First-principles data

Crystal  Space group  System  Theory  Result
GaHfF5  C2/c  -  r²SCAN  minimum Hf–F interatomic distance 1.96 Å; minimum Ga–F interatomic distance 2.26 Å
Cs3TlCo2Br8  No. 164  -  r2SCAN+U+rVV10 shifted to the HSE06 gap  long-wavelength refractive index 1.79; ε_∞ 3.19; refractive index at 589 nm 1.83; birefringence Δn at long wavelengths 0.058; birefringence at 589 nm 0.065; Abbe's number 22
LiTi3S6  No. 164  -  r2SCAN+rVV10  bulk modulus B 50 GPa
CaLaNi  No. 71  -  r2SCAN+rVV10  μ_0M 0.067 T; spin polarization of the density of states at the Fermi level 14 %
Y4IrTe2S  No. 10  -  r2SCAN+rVV10  plasma frequency ω_p 2.77 eV; root mean square (RMS) electron velocity on the Fermi surface 3.66 ×10⁵ m/s; electrical resistivity times electron MFP 24.7 ×10⁻¹⁶ Ω m²; plasma frequency along the direction where it is lowest 2.49 eV; ħω_p (max) 2.99 eV; resistivity × MFP along the best axis 21.2 ×10⁻¹⁶ Ω m²
EuMoF6  No. 148  -  r2SCAN+U  calculated bandgap 0.0 eV
TiMo4Al  No. 12  -  r²SCAN  mean imaginary part of the interband dielectric function from 800 to 2500 nm 42
SrPtAl9  No. 194  -  r²SCAN  main component V_zz of the EFG tensor at Sr -1.96 ×10²¹ V/m²; EFG asymmetry parameter η at the Sr site 0.00; unsigned quadrupole coupling constant (QCC) of Sr 14.4 MHz; position of the highest-frequency peak in the strontium NQR spectrum 2.41 MHz
Ba2NbWN5  No. 36  -  r²SCAN  N 2p orbital occupancy per atom 4.2; N 2p-band center vs. VBM (occupied states) -2.14 eV
AgPbUS4  No. 74  -  r2SCAN+rVV10  m_e* 8.80 m₀
Ag4Au3Sn2  No. 12  -  r²SCAN  average Ag Bader charge 0.07 e; average Au Bader charge -0.48 e; average Sn Bader charge 0.57 e
C5H5N2NaO4  P-1  -  r2SCAN+rVV10 shifted to the HSE06 gap  long-wavelength refractive index 1.91; ε_∞ 3.66; refractive index at 589 nm 2.12; birefringence Δn at long wavelengths 0.856; birefringence at 589 nm 1.262; photon energy at which the direct absorption coefficient reaches 1 μm⁻¹ 3.09 eV
AgZn2GaAl  No. 11  -  r²SCAN  absorptive part of the interband relative permittivity at 3 eV 14; absorptive part of the interband relative permittivity at 5 eV 2.7
EuYSi2O7  No. 5  151Eu Mössbauer resonance  r²SCAN  isomer shift (IS) at the Eu site relative to EuF3 1.9 mm/s
Zr4RuCu3  P4/mmm  -  r²SCAN  mean Bader basin volume V_Bader of Zr 14.9 Å³; mean Bader basin volume V_Bader of Ru 23.8 Å³; mean Bader basin volume V_Bader of Cu 18.2 Å³
ScAgGe  No. 62  -  r²SCAN  ΔH_f -0.6 eV/atom